| formula | space group | case | theory | remark | average electron effective mass [m_e] |
|---|---|---|---|---|---|
| Ge4S2SeTe | Pm, monoclinic | - | PBE | doubtful | 0.56 |
| Mg2TiSiO6 | R3, rhombohedral | - | r2SCAN | - | 2.43 |
| CsSrCl3 | P1, triclinic | constrained to the CsSrBr3 lattice | revPBE+D3(BJ) | - | 0.47 |
| PbCdSeTe | P3m1, trigonal | - | GLLB-SC | - | 0.37 |
| Na5Sb5P6H2 | Cm, monoclinic | +1.5% shear deformation between [100] and [010] | PBE | - | 0.45 |
| MgYGaO4 | I4mm, tetragonal | - | PBE | - | 0.34 |
| SrPbZr2O6 | P4/mmm, tetragonal | constrained to the SrCaZr2O6 lattice | r2SCAN | doubtful | 0.82 |
| ordered Mg0.75Zn0.25O | Pm-3m, cubic | +1.5% shear deformation between [001] and [110] | PBEsol | - | 0.27 |